First-principles data

Task: estimate the DFT-HSE06 result for AlAs2Cs6Li5S2Te2 (Pccm).
Answer: computed direct gap E_g^dir 2.44 eV and computed E_g (with SOC) 2.34 eV

Q: What does DFT-HSE06 give for Bi3IrO6 (Ia-3)?
A: The computed direct gap E_g^dir is 1.26 eV, the computed E_g (with SOC) is 1.33 eV, the density is 9.60 g/cm^3 and the energy above the lowest-energy combination of other phases is 182 meV/atom.

Q: What does DFT-HSE06 give for Ge3Mo2O12 (P21/c)?
A: The computed direct gap E_g^dir is 2.41 eV and the computed E_g (with SOC) is 2.41 eV.

Task: estimate the DFT-HSE06 result for AsBeNa (P63/mmc).
Answer: computed direct gap E_g^dir 2.25 eV

Task: estimate the r2SCAN+rVV10 result for CaHfSe6Y2 (Fdd2).
Answer: computed direct gap E_g^dir 1.50 eV

Q: What does DFT-HSE06 give for CaF6Si (P42/mcm)?
A: The computed direct gap E_g^dir is 9.99 eV.

Q: What does DFT-HSE06 give for MnS2Sc2Se2 (Cm)?
A: The computed direct gap E_g^dir is 1.77 eV.

Q: What does DFT-HSE06 give for In2Ni2O7 (P-1)?
A: The computed direct gap E_g^dir is 1.25 eV.